Calculated properties

Y2Sc3In2N7 (R3m, no. 160) by PET-OMat-S+D3(BJ) (machine-learned potential) -> polycrystalline shear modulus in the Voigt-Reuss-Hill approximation 109.4 GPa, VRH-averaged elastic modulus E 272.9 GPa, C11 347.9 GPa, C12 107.9 GPa, C13 93.20 GPa, C33 336.3 GPa
Ti2HfCN2 (P3m1, no. 156) by PET-OMAD-S (machine-learned potential) -> polycrystalline shear modulus in the Voigt-Reuss-Hill approximation 166.8 GPa, VRH-averaged elastic modulus E 409.2 GPa, C11 461.2 GPa, C12 131.8 GPa, C13 156.6 GPa, C33 433.4 GPa
MnFe2 (C2/m, no. 12) by MEAM (force field) -> polycrystalline shear modulus in the Voigt-Reuss-Hill approximation 43.36 GPa, VRH-averaged elastic modulus E 118.5 GPa, polycrystalline Poisson's ratio ν (Hill average) 0.366, longitudinal acoustic velocity (polycrystalline average) 5.170 km s⁻¹, transverse wave speed cT in a polycrystalline solid 2.376 km s⁻¹, θD^el 348.1 K
TiNb3C2N2 (P-6m2, no. 187) by MACE-MPA-0 (machine-learned potential) -> polycrystalline shear modulus in the Voigt-Reuss-Hill approximation 138.2 GPa, VRH-averaged elastic modulus E 358.6 GPa, C11 518.4 GPa, C12 209.4 GPa, C13 198.4 GPa, C33 426.3 GPa
ScInN2 (R-3m, no. 166) by WC -> polycrystalline shear modulus in the Voigt-Reuss-Hill approximation 112.3 GPa, VRH-averaged elastic modulus E 282.2 GPa, C11 381.2 GPa, C12 111.0 GPa, C13 99.37 GPa
zinc blende MgS by PBEsol+D3(BJ) -> polycrystalline shear modulus in the Voigt-Reuss-Hill approximation 19.46 GPa, VRH-averaged elastic modulus E 52.94 GPa, C11 78.11 GPa, C12 55.75 GPa, C44 28.20 GPa
YSc2Ga2N5 (R-3m, no. 166) by MACE-MPA-0 (machine-learned potential) -> polycrystalline shear modulus in the Voigt-Reuss-Hill approximation 82.50 GPa, VRH-averaged elastic modulus E 215.0 GPa, C11 331.8 GPa, C12 129.9 GPa, C13 91.28 GPa, C33 351.0 GPa
NaLiBi2O6 (R3) by MACE-MPA-0 (machine-learned potential) -> polycrystalline shear modulus in the Voigt-Reuss-Hill approximation 49.55 GPa, VRH-averaged elastic modulus E 125.0 GPa, C11 149.1 GPa, C12 53.05 GPa, C13 58.69 GPa, C33 146.2 GPa
HfTaGa4 (Pmmm, no. 47) by PET-OMat-S (machine-learned potential) -> polycrystalline shear modulus in the Voigt-Reuss-Hill approximation 53.91 GPa, VRH-averaged elastic modulus E 138.2 GPa, polycrystalline Poisson's ratio ν (Hill average) 0.281, longitudinal acoustic velocity (polycrystalline average) 4.165 km s⁻¹, transverse wave speed cT in a polycrystalline solid 2.297 km s⁻¹, θD^el 294.7 K
InAlAsSb (P3m1, no. 156) by PW91 (remark: doubtful) -> polycrystalline shear modulus in the Voigt-Reuss-Hill approximation 24.44 GPa, VRH-averaged elastic modulus E 62.92 GPa, C11 84.02 GPa, C12 37.83 GPa, C13 24.11 GPa, C33 103.0 GPa
InAlPAs (Pmm2, no. 25) by PET-OMat-S (machine-learned potential) -> polycrystalline shear modulus in the Voigt-Reuss-Hill approximation 34.38 GPa, VRH-averaged elastic modulus E 87.33 GPa, polycrystalline Poisson's ratio ν (Hill average) 0.270, empirical-model Hv 5.191 GPa, longitudinal acoustic velocity (polycrystalline average) 5.133 km s⁻¹, transverse wave speed cT in a polycrystalline solid 2.881 km s⁻¹
half-Heusler ScNiBi by PW91 -> polycrystalline shear modulus in the Voigt-Reuss-Hill approximation 53.41 GPa, VRH-averaged elastic modulus E 133.9 GPa, C11 167.3 GPa, C12 52.09 GPa, C44 50.77 GPa